According to HSE06 hybrid DFT, Cu on Zn's site in 8H-ZnS in P63mc (site 2b at 1/3 2/3 0.12) has a charge-state transition level (-/0) referenced to the VBM of 1.09 eV and a charge-state transition level (-/0) under the CBM of 2.30 eV. As measured, ZnS (phase not stated) has a defect level above the valence band of 1.2 eV (for Cu, acceptor, approximate). As measured, ZnS (zinc blende, F-43m) has a defect level above the valence band of 1.2 eV (for Cu, acceptor).
According to r²SCAN with HSE06 band edges, the P vacancy in Ba2MgGa2P4 in C2/m, no. 12 (Wyckoff site 4i, x = 0.48, y = 0, z = 0.23) (remark: further charges may be stable) has a charge-state transition level (+/3+) referenced to the VBM of 0.32 eV and a charge-state transition level (+/3+) under the CBM of 0.60 eV.